Calculated properties

When Sc incorporated on the Y sublattice (site 1 of 3) in monoclinic yttrium(III) oxide (1 in every 18 substituted) is calculated with r²SCAN, the substitution energy is 0.54 eV. We ran HSE06 on Se substituting for Pb in alpha-PbO2 [Pbcn] (1 in 8) (remark: doubtful: it includes the strain energy of another functional's geometry) and found that its substitution energy is 1.53 eV. We ran N12 on Zn incorporated on the Li sublattice (site 2 of 2) in wurtz-kesterite Li2CoSnS4 (1 in every 8 substituted) (remark: doubtful: it includes the strain energy of another functional's geometry) and found that its substitution energy is 0.89 eV. When Sb incorporated on the Te sublattice (next to 2 Cd and 2 Hg) in monoclinic ordered Cd0.75Hg0.25Se0.5Te0.5 [Cm] (1 in every 8 substituted) is calculated with MACE-MPA-0 (machine-learned potential), the substitution energy is 0.99 eV. We ran LDA on In substituting for Ni in B2 NiAl [Pm-3m] (1 in 16) (remark: doubtful: it includes the strain energy of another functional's geometry) and found that its substitution energy is 3.11 eV. When In incorporated on the Cd sublattice in tetragonal Rb2SrCdAs2 [P-4m2] (1 in every 4 substituted) is calculated with PBEsol, the substitution energy is 0.29 eV. When Ta incorporated on the Nb sublattice (site 3 of 7) in orthorhombic Ti3Nb13 [Amm2] (1 in every 26 substituted) is calculated with OFR2 (remark: doubtful: it includes the strain energy of another functional's geometry), the substitution energy is 0.02 eV. When Ga substituting for As in PtPd5As [P4/mmm] (1 in 4) is calculated with SevenNet-l3i5 (machine-learned potential), the substitution energy is -0.28 eV. When Li incorporated on the Ga sublattice in hexagonal Cu6ZnGa [P-6m2] (1 in every 6 substituted) is calculated with PET-MAD-S 1.6 (machine-learned potential), the substitution energy is 0.36 eV. When Fe incorporated on the Rh sublattice in tetragonal Ca2RhNiGe2 [P-4m2] (1 in every 4 substituted) is calculated with HSE06 (remark: doubtful: it includes the strain energy of another functional's geometry), the substitution energy is 0.44 eV. When Cl incorporated on the O sublattice in tetragonal Sr5Bi2O2 [P4/mmm] (1 in every 8 substituted) is calculated with r²SCAN, the substitution energy is 2.09 eV. When Al incorporated on the B sublattice in hR24-tungsten triboride [R-3m] (1 in every 24 substituted) is calculated with rMS-RPBEl (remark: doubtful: it includes the strain energy of another functional's geometry), the substitution energy is 3.82 eV. We ran HSE06 on Ag incorporated on the Cu sublattice (6-fold site) in cubic Ti3Cu3O [Fd-3m] (1 in every 12 substituted) and found that its substitution energy is 0.56 eV. We ran LDA on Hg substituting for Ga in GaAl3PAs3 [Pmm2] (1 in 4) (remark: doubtful: it includes the strain energy of another functional's geometry) and found that its substitution energy is 1.60 eV. When Cd incorporated on the In sublattice (next to 2 In and 8 Sb) in tetragonal In6AsSb5 [P4mm] (1 in every 12 substituted) is calculated with PBEsol, the substitution energy is -0.03 eV. We ran TM on Si incorporated on the Al sublattice (site 4 of 4) in monoclinic ordered Ga0.5Al0.5As0.875Sb0.125 [Cm] (1 in every 8 substituted) (remark: doubtful: it includes the strain energy of another functional's geometry) and found that its substitution energy is 1.57 eV. We ran r²SCAN on Mn incorporated on the Ir sublattice in tetragonal IrNi2Zn4 [I4/mmm] (1 in every 4 substituted) and found that its substitution energy is 1.27 eV. We ran HSE06 on Re incorporated on the Mo sublattice (8-fold site) in hexagonal Mo5Ge3C [P63/mcm] (1 in every 20 substituted) and found that its substitution energy is 0.62 eV. When Sn incorporated on the Al sublattice in monoclinic ordered NaAlS0.5Se1.5 [C2] (1 in every 8 substituted) is calculated with r2SCAN+D3(BJ) (remark: doubtful: it includes the strain energy of another functional's geometry), the substitution energy is 2.52 eV. We ran r²SCAN on Y incorporated on the Sc sublattice (next to 1 Fe, 6 Sc and 7 Zn) in monoclinic Sc6FeZn5 [C2/m] (1 in every 12 substituted) and found that its substitution energy is 0.31 eV. We ran PBEsol on Se incorporated on the P sublattice (site 2 of 2) in triclinic RbP2H3O6 [P-1] (1 in every 4 substituted) and found that its substitution energy is 5.64 eV. We ran HSE06 on Co incorporated on the Mg sublattice in AlB2-type magnesium diboride (1 in every 8 substituted) (remark: doubtful: it includes the strain energy of another functional's geometry) and found that its substitution energy is 0.86 eV. We ran r2SCAN+SOC on In incorporated on the Zr sublattice (15-fold site) in Mn5Si3-type Zr5Si3 (1 in every 20 substituted) (remark: doubtful: it includes the strain energy of another functional's geometry) and found that its substitution energy is 1.95 eV. When Hg incorporated on the Ga sublattice in rhombohedral Cr3GaN [R-3m] (1 in every 7 substituted) is calculated with LDA (remark: doubtful: it includes the strain energy of another functional's geometry), the substitution energy is 1.24 eV.